DFT results

The Sc$_{Al}$–H$_{i}$ complex in AlN (charge 0, spin 1/2, about Cs symmetry, nucleus: Al with 4 N at 1.87 to 1.89 Å, 3.98 Å from the atom with the most spin) was studied in DD-PBE0 on HSE06 geometries (remark: this charge is never the stable one), where its quadrupole coupling constant C$_{Q}$(²⁷Al) equals 1.48 MHz and its atomic spin population (Voronoi partitioning) equals 0.011 electrons.